Computed values

## Eu2ZnGe2OS6 (P-421m)
r2SCAN meta-GGA results
V/N: 22.5 Å³/atom